DFT results

According to r2SCAN, BaSr2CaAg [P4/mmm] has a field gradient Vzz (Ag) of -2.14 ×10²¹ V/m² and a field gradient's asymmetry (Ag) of 0.00.

According to HSE06, Zn migration by the interstitial mechanism in ZrO2 [P42/nmc] (tetragonal, charge 0) (remark: The r2SCAN search in the smaller supercell gave a path whose top lies 0.3 eV above this path's highest saddle in that same cell; With this defect the whole of the smaller supercell can distort from the tetragonal structure, and fall in r2SCAN by 1.5 eV) has a migration barrier (within the (0 0 1) plane) of 1.23 eV.

According to r2SCAN, Fe5Al [Cmmm] (remark: elastically unstable) has an elastic constant (C66) of -15.8 GPa.

At the r2SCAN level, Ba2Ag2TeSF2 [P4mm] shows a hole Frohlich coupling of 3.37 and a hole polaron binding of 96 meV.

At the r2SCAN with HSE06 band edges level, Cl on the O site in BaZn2O3 [Immm] (on the 2c site with fractional coordinates (0.5, 0.5, 0)) (remark: further charges may be stable) shows a transition level above valence band (+1/0) of 3.14 eV.

According to r2SCAN, MgGeN2 [I-42d] has a hole polaron mass of 1.7 m_e.

According to r2SCAN + SOC, n-type carriers in PbBi4Te7 [P-3m1] (remark: The undoped crystal's own electrons and holes change the coefficient by 10 μV/K or more up to 10¹⁹ per cm³ at 300 K, up to 10¹⁹ at 600 K and up to 10²⁰ at 900 K, and the second set's often at heavier doping and lower temperature too. Those values, of which some even have their sign reversed, hang on the gap, and on giving electrons and holes the same relaxation time. r2SCAN usually makes a gap too narrow. HSE06 gives these bands a gap of 0.07 eV) has a Seebeck coefficient at 600 K (doping 1e+18 per cm³) of 16 μV/K and a Seebeck coefficient at 600 K (doping 1e+19 per cm³) of -38 μV/K.

According to HSE06, a native In interstitial in orthorhombic silver indium sulfide (remark: further charges may be stable) has a transition level above valence band (+3/+1) of 1.02 eV and a transition level below conduction band (+3/+1) of 0.58 eV.